Calculated properties

Q: What does r2SCAN+rVV10 give for HfN(100) on TaB2(10-12)?
A: The ideal work of separation (W_sep) is 4.18 J/m^2, the shortest interatomic distance across the interface is 2.23 Å and the work function difference (film minus the substrate) is -1.89 eV.

Q: What does r2SCAN+rVV10 give for ScNi2(100) on BaS3(001) (remark: this method failed a lab check: work of separation)?
A: The ideal work of separation (W_sep) is 3.49 J/m^2.

Q: What does r2SCAN+rVV10 give for WN(10-10) on PbSe(100) (remark: this method failed a lab check: work of separation)?
A: The ideal work of separation (W_sep) is 0.53 J/m^2.

Q: What does r2SCAN+rVV10 give for Fm-3m Co(111) on Fm-3m Mg2Ge(111) (remark: this method failed a lab check: work of separation)?
A: The ideal work of separation (W_sep) is 1.91 J/m^2.

Task: estimate the r2SCAN+rVV10 result for the Na(110)/RuB2(110) interface.
Answer: separation work 1.81 J/m^2, work of adhesion (capped at twice the metal surface energy) 0.53 J/m^2, angle of contact 0 degrees and metal–substrate distance 2.05 Å

Task: estimate the r2SCAN+rVV10 result for NbSe2(0001) on InGaP2(100) [zincblende (110)] (remark: this method failed a lab check: work of separation).
Answer: ideal work of separation (W_sep) 0.46 J/m^2

Task: estimate the r2SCAN+rVV10 result for TiN(100) on TiP2S6(110) (remark: this method failed a lab check: work of separation).
Answer: ideal work of separation (W_sep) 0.81 J/m^2

Q: What does r2SCAN+rVV10 give for V2O5(001) on t-ZrO2(101)?
A: The ideal work of separation (W_sep) is 0.53 J/m^2, the shortest interatomic distance across the interface is 2.30 Å and the dipole potential step across the interface is 0.10 eV.

Task: estimate the r2SCAN+rVV10 result for GdSb(100) on ScGe(111).
Answer: ideal work of separation (W_sep) 1.34 J/m^2, shortest interatomic distance across the interface 2.85 Å and work function difference (film minus the substrate) -0.07 eV

Task: estimate the r2SCAN+rVV10 result for the Sb(0001)/CaSnO3(001) interface (remark: this method failed a lab check: a work of adhesion's change between two substrates).
Answer: separation work 0.43 J/m^2, work of adhesion (capped at twice the metal surface energy) 0.43 J/m^2 and angle of contact 65 degrees

Q: What does r2SCAN+rVV10 give for Nb2O5(001) on BaAu2O4(110)?
A: The ideal work of separation (W_sep) is 0.56 J/m^2, the shortest interatomic distance across the interface is 1.76 Å and the dipole potential step across the interface is 0.75 eV.

Q: What does r2SCAN+rVV10 give for WS2(0001) on RbLaS2(0001)?
A: The ideal work of separation (W_sep) is 0.23 J/m^2, the shortest interatomic distance across the interface is 3.34 Å and the dipole potential step across the interface is 2.04 eV.